conversion of adsorbed Ru(C₂H₅)F₄ and adsorbed hydrogen into adsorbed RuF₄ and adsorbed C₂H₆ on Ru(0001) / harmonic transition-state theory on r2SCAN+rVV10//rev-vdW-DF2 (remark: the same calculation in rev-vdW-DF2 missed its lab check on barriers; only an estimate, as no saddle converged) / log10 of the site-normalized forward rate constant in s⁻¹ at unit coverages, 200 °C 0.7 / log10 of the site-normalized forward rate constant in s⁻¹ at unit coverages, 300 °C 2.9 / log10 of the site-normalized forward rate constant in s⁻¹ at unit coverages, 400 °C 4.5 / log10 k_b (s⁻¹ per site, unit coverages) at 300 °C 4.2
the reaction (CH3)2NNH2* → CH3N(CH2)NH2* + H* on Mo(110) / harmonic transition-state theory on RPBE//rev-vdW-DF2 / log₁₀ of the forward rate constant k_f (s⁻¹) at 200 °C 7.3 / log₁₀ of the forward rate constant k_f (s⁻¹) at 300 °C 8.2 / log₁₀ of the forward rate constant k_f (s⁻¹) at 400 °C 8.9 / log10 k_b (s⁻¹ per site, unit coverages) at 300 °C 2.2 / log10 of the reactive uptake coefficient per gas-surface collision at T = 300 °C -5.0
decomposition of surface-bound SiH₂OC(CH₃)(CHC(CH₃)(O)) to adsorbed acetylacetonate and adsorbed SiH₂ on rhodium (211), acac: acetylacetonate / harmonic transition-state theory on r2SCAN+rVV10//rev-vdW-DF2 (remark: the same calculation in rev-vdW-DF2 missed its lab check on barriers; the barrier may be too low, as DFT didn't follow the whole path; the slab's lower magnetic state isn't used) / log₁₀ of the forward rate constant k_f (s⁻¹) at 200 °C 3.6 / log₁₀ of the forward rate constant k_f (s⁻¹) at 300 °C 5.5 / log₁₀ of the forward rate constant k_f (s⁻¹) at 400 °C 6.8 / log10 k_b (s⁻¹ per site, unit coverages) at 300 °C 5.3
Ir(211): Ir(C₂H₄)(acac)* -> Ir(C₂H₄)* + acac*, acac: acetylacetonate / harmonic transition-state theory on r2SCAN+rVV10//rev-vdW-DF2 (remark: the same calculation in rev-vdW-DF2 missed its lab check on barriers) / log₁₀ of the forward rate constant k_f (s⁻¹) at 200 °C 7.3 / log₁₀ of the forward rate constant k_f (s⁻¹) at 300 °C 8.2 / log₁₀ of the forward rate constant k_f (s⁻¹) at 400 °C 8.8 / log10 k_b (s⁻¹ per site, unit coverages) at 300 °C 3.1